cubic Nb (Im-3m), impurity-diffusion jump of one gallium atom into a neighboring niobium vacancy, migration path of 2.86 Å, initial-to-final site vector (0.5, 0.5, 0.5) in crystal coordinates; RPBE (remark: not checked against measurements); forward hop barrier 0.60 eV
hexagonal Ru (P6_3/mmc), impurity-diffusion jump of one antimony atom into a neighboring ruthenium vacancy, migration path of 2.64 Å, initial-to-final site vector (0.33, 0.67, 0.5) in crystal coordinates; r²SCAN (remark: not checked against measurements); forward hop barrier 0.88 eV
orthorhombic HfAl (Cmcm), jump of one matrix hafnium atom into an adjacent vacant hafnium site, migration path of 3.25 Å, initial-to-final site vector (1, 0, 0) in crystal coordinates; r²SCAN (remark: not checked against measurements); forward hop barrier 2.62 eV
cubic Al3Sc (Pm-3m), jump of one matrix aluminum atom into an adjacent vacant aluminum site, migration path of 2.89 Å, initial-to-final site vector (0.5, 0.5, 0) in crystal coordinates; r²SCAN (remark: not checked against measurements); forward hop barrier 1.04 eV
orthorhombic CaSi (Cmcm), jump of one matrix calcium atom into an adjacent vacant calcium site, migration path of 3.9 Å, initial-to-final site vector (0, 0, -1) in crystal coordinates; GGA-PBEsol (remark: not checked against measurements); forward hop barrier 1.66 eV
tetragonal Al3Ta (I4/mmm), jump of one matrix aluminum atom into an adjacent vacant aluminum site, migration path within the Al 4d sublattice of the D022 lattice, length 2.71 Å, fractional vector [-0.5, -0.5, 0]; RPBE (remark: not checked against measurements); forward hop barrier 0.55 eV
tetragonal WSi2 (I4/mmm), jump of one matrix tungsten atom into an adjacent vacant tungsten site, migration path of 3.21 Å, initial-to-final site vector (0, -1, 0) in crystal coordinates; r²SCAN (remark: not checked against measurements); forward hop barrier 7.16 eV
cubic Cu (Fm-3m), impurity-diffusion jump of one magnesium atom into a neighboring copper vacancy, migration path of 2.53 Å, initial-to-final site vector (0, 0.5, 0.5) in crystal coordinates; r²SCAN (remark: not checked against measurements); forward hop barrier 0.31 eV
Al (Fm-3m), jump of one solute Pd atom into a neighboring Al vacancy, 2.83 Å jump with fractional vector 0, 0.5, 0.5; GGA-PBEsol (remark: not checked against measurements); forward hop barrier 0.88 eV
Rh (Fm-3m), jump of one solute Zr atom into a neighboring Rh vacancy, 2.69 Å jump with fractional vector 0, 0.5, 0.5; r²SCAN (remark: not checked against measurements); forward hop barrier 0.87 eV
orthorhombic Rh2Si (Pnma), jump of one matrix silicon atom into an adjacent vacant silicon site, migration path of 3.5 Å, initial-to-final site vector (0.45, -0.5, 0.21) in crystal coordinates; r²SCAN (remark: not checked against measurements); forward hop barrier 3.13 eV
cubic Ag (Fm-3m), impurity-diffusion jump of one tungsten atom into a neighboring silver vacancy, migration path of 2.9 Å, initial-to-final site vector (0, 0.5, 0.5) in crystal coordinates; RPBE (remark: not checked against measurements; sensitive to the k-points; not relaxed in its magnetic state); forward hop barrier 0.88 eV
RhSi (Pnma), jump of one host Rh atom into a neighboring Rh vacancy, 3.09 Å jump with fractional vector 0, -1, 0; r²SCAN (remark: not checked against measurements); forward hop barrier 2.78 eV
cubic Mo3Al (Pm-3n), jump of one matrix aluminum atom into an adjacent vacant aluminum site, migration path of 4.28 Å, initial-to-final site vector (0.5, 0.5, 0.5) in crystal coordinates; GGA-PBEsol (remark: not checked against measurements); forward hop barrier 7.84 eV
orthorhombic Ru2Si (Pnma), jump of one matrix silicon atom into an adjacent vacant silicon site, migration path of 3.25 Å, initial-to-final site vector (0.4, -0.5, 0.2) in crystal coordinates; RPBE (remark: not checked against measurements); forward hop barrier 3.05 eV
cubic Au (Fm-3m), impurity-diffusion jump of one hafnium atom into a neighboring gold vacancy, migration path of 2.92 Å, initial-to-final site vector (0, 0.5, 0.5) in crystal coordinates; r²SCAN (remark: not checked against measurements; may depend on the cell's size); forward hop barrier 1.14 eV